Simulation summary

Q: What does r²SCAN+rVV10 give for non-crystalline Zn–Sn–Al–In–O (16.6 at.% Zn, 9.5 at.% Sn, 8.7 at.% Al, 6.6 at.% In and 58.6 at.% O) (remark: a learned potential made the glass)?
A: The Born effective charge averaged over Al atoms is 2.81 e, the Born effective charge averaged over In atoms is 3.22 e, the Born effective charge averaged over O atoms is -2.03 e, the Born effective charge averaged over Sn atoms is 3.96 e and the Born effective charge averaged over Zn atoms is 2.15 e.